Computed values

- (112)-oriented LaAg2Si2 surface (#139), terminated by Si over LaAg2: DFT-r2SCAN Δz of surface Si (positive away from the slab center) 0.01 Å
- V5CrSi2 (P-4m2), (110) surface, ending in half a plane of Si over 2 V: DFT-r2SCAN Δz of surface Si (positive away from the slab center) -0.13 Å
- LuGdO3 (#206), disordered solid solution: DFT-r2SCAN formation energy -3.8 eV atom⁻¹
- AgIn2AsS2 (#119), Ag on the In site, Δμ at the growth limit of lowest defect ΔHf: r2SCAN+rVV10 with HSE06 band edges (remark: further charges may be stable) defect formation energy at mid-gap 1.62 eV
- AuAl0.476In1.524 (#225), disordered solid solution: DFT-r2SCAN average nearest-neighbor distance d(Au–Al) 2.68 Å, average nearest-neighbor distance d(Au–In) 2.82 Å
- (010)-oriented ordered CdTe0.75S0.25 surface (#25), terminated by CdTe over CdTe and CdTe, from the bulk band edges: r2SCAN+rVV10 ionization energy 5.5 eV
- m-HfO2, substitutional N on the O site, 4e (0.43, 0.17, 0.66): r2SCAN with HSE06 band edges unpaired-electron count n_unp at a net charge of +3 0.00, unpaired-electron count n_unp at a net charge of +2 1, unpaired-electron count n_unp at a net charge of +1 0.00, unpaired-electron count n_unp at a net charge of 0 1, unpaired-electron count n_unp at a net charge of -1 0.00
- monoclinic ZrO2 (#14), substitutional C on the O site neighboring substitutional Ca on the Zr site: DFT-HSE06 (remark: the host may rearrange around C_O–Ca_Zr(+1)) (+/−) transition level above the valence band 3.45 eV, (+/−) transition level below the conduction band 1.76 eV
- BaMn2Ge2 (#139), neutral Ge vacancy defect, Ge-rich chemical potentials: DFT-r2SCAN defect formation energy 2.2 eV
- CoIrAl9 (#14), disordered solid solution: DFT-r2SCAN formation energy -0.4 eV atom⁻¹
- paracostibite CoSbS, S vacancy defect, Δμ at the growth limit of lowest defect ΔHf: r2SCAN with HSE06 band edges (remark: further charges may be stable) defect formation energy at mid-gap 2.50 eV
- (10-11)-oriented SrNi2Rh3 surface (#191), terminated by a half-occupied layer of Rh over Ni: DFT-r2SCAN surface energy σ 1.9 J/m²